First-principles data

compound  system  functional  remark  quadrupole coupling C_Q of ⁶⁷Zn [MHz]
low-density non-crystalline InGaZnO4 (mass density 4.75 g/cm³)  Zn atom (bonded to 4 O at 1.92 to 2.04 Å), defect-free, quenched sample 5  HSE06 on r2SCAN geometries  such values missed their lab check; a learned potential made the glass  30.6
amorphous multicomponent oxide with In, Ga and Zn cations in a mole ratio of 3:1:2  Zn atom (bonded to 5 O; 3.46 Å from the defect) at an O vacancy holding one H (charge +1; as H on metal; the missing O was bonded to 3 In; nearest metals In at 2.1 Å, In at 2.2 Å, In at 2.6 Å, Zn at 3.3 Å and Zn at 3.5 Å)  LAK on r2SCAN geometries  such values missed their lab check; a learned potential made the glass  6.7